Computed values

ordered Cd0.5Zn0.5O (Cm, no. 8), biaxially strained by +1.5% in the (001) plane / CHGNet 0.3.0 (machine-learned potential) / mean atomic volume: 15 Å^3/atom
LiNiGa2 intermetallic (Fm-3m, no. 225) / MACE-MPA-0 (machine-learned potential) (remark: without LO-TO splitting) / top zone-centre optical mode: 382 cm^-1
Cu3TeS3Cl (R3m), -1.6% biaxial strain in the (0001) plane / HSE06 / calculated energy gap: 1.9 eV
manganese titanium oxide MnTi2O4 (Fd-3m, no. 227), uniaxial strain ∥ [110]: +1% / BLYP / D(E) averaged from about 0.4 eV below to about 0.4 eV above EF: 0.557 states/eV per atom / near-EF spin polarization: -39.34 % / maximum atom-resolved spin moment: 4.055 Bohr magnetons
Nb5C2Ge2Sn (R3m, no. 160) / PBEsol / D(E) averaged from about 0.2 eV below to about 0.2 eV above EF: 0.739 states/eV per atom
ordered HgS0.5Se0.5 (P3m1, no. 156) / PET-OMat-S (machine-learned potential) / elastic constant C44: 12.98 GPa / Poisson's ratio (Voigt–Reuss–Hill average): 0.352 / longitudinal sound velocity vl (polycrystalline): 2.956 km s⁻¹ / polycrystalline shear wave velocity: 1.414 km s⁻¹ / Debye temperature derived from elastic moduli: 154.3 K
lanthanum iron aluminum oxide La2FeAlO6 (R-3, no. 148), biaxially strained by +1% in the (0001) plane / PBE / maximum atom-resolved spin moment: 4.127 Bohr magnetons
ZrCu intermetallic (Pm-3m, no. 221) / EAM (force field) / longitudinal sound velocity vl (polycrystalline): 4.547 km s⁻¹ / polycrystalline shear wave velocity: 2.263 km s⁻¹ / Debye temperature derived from elastic moduli: 298.5 K [experimental value: ZrCu (amorphous): transverse speed of sound 1.98 km/s (ultrasonic velocity), Debye temperature 231 K]
zinc-blende cadmium sulfide / WC / calculated direct gap Eg,dir: 0.971 eV [experimental value: band gap 2.37 eV (zincblende)]
HfZr5Au2Ag intermetallic (Fmm2, no. 42), ε_biax = +4.5% in the (001) plane, all other strains zero / r2SCAN / average distance from each atom to its closest neighbor: 3.002 angstrom / minimum first-shell distance around Ag: 3.037 angstrom / longest Ag–neighbour distance in the first coordination sphere: 3.311 angstrom
ordered Ti0.5Hf0.5O2 (Cmmm, no. 65), biaxially strained by -1.6% in the (001) plane / PBEsol (remark: doubtful) / electron effective mass: 0.99 m_e
Cs2VPbBr6 (Fm-3m) / LAK / magnetic moment: 0.3 Bohr magnetons per atom